Computed values

With DFT-PBEsol, we obtain for SnGe$_{2}$O$_{6}$ [C2, #5] a crystallographic density D$_{x}$ of 4.524 g/cm³, an avg. NN distance r$_{NN}$ of 1.775 Å, a length of lattice vector a of 9.109 Å, a unit-cell edge length b of 4.940 Å, a c-axis length of 5.872 Å and a lattice parameter β (conventional cell) of 90.06 degrees.